{"compound": "trigonal WCuAl", "space_group": "P3112, #151", "method": "SevenNet-l3i5 (machine-learned potential)", "bulk modulus [GPa]": 192}
{"compound": "AcScTeO6", "space_group": "P312", "system": "+2% uniaxial strain along [0001]", "method": "DFT-HSE06", "lowest optical phonon at the zone centre (negative if imaginary) [cm⁻¹]": 103.8}